Task: estimate the r2SCAN (on a learned potential's structures, which DFT didn't relax again where its forces were small, with any size correction from that potential's own relaxations) result for Sr$_{2}$TiGeO$_{6}$ (No. 225) (ion: H, by: interstitial, directions: 3).
Answer: hydrogen interstitial migration energy for three-dimensional diffusion 0.31 eV